Computed values

Task: estimate the rev-vdW-DF2 result for the band of the Ge-H stretch of GeH bonded to Cl and two Si (one mode per cell) at the reacting site before the step Cl* + H* → HCl(g) (with one atom from each of two neighbouring top atoms that aren't dimerised (GeH-Cl and GeH-H); each site atom also has an outer H) on (001) face of silicon (2×1 structure, rest of the surface covered with H) (cell area 2.4 nm²) (remark: not checked against measurements).
Answer: out-of-plane IR intensity per cell 0.2 km/mol

Task: estimate the PBEsol result for the band of the Si-O stretch of OH bonded to Si (mixed with the bend of OH bonded to Si; one mode per cell) at the reacting site after the step Hf-O-H* + SiH3(NiPr2) → Hf-O-SiH3* + HNiPr2 (earlier: HfCl4 binds at O-H and loses Cl as HCl, then H2O replaces the grafted group's Cl with OH, releasing HCl (three times)) on α-cristobalite SiO2(101) with 4.9 single silanols per nm² (1.6 nm² cell) (remark: not checked against measurements; the product may have lower forms; rough, from few k-points).
Answer: infrared intensity per cell, sum of the two in-plane polarizations 13 km/mol